According to HSE, Cu_Hf in baddeleyite-type HfO2 (total magnetization (μB): 1 for q = -2, 0 for q = -3) (remark: the host also self-traps holes; such energies were too low in their lab check) has an Eem^vert (h⁺ capture, initial q = -3) of 3.26 eV and a vertical photoionization energy for hole emission from charge state -2 of 5.47 eV.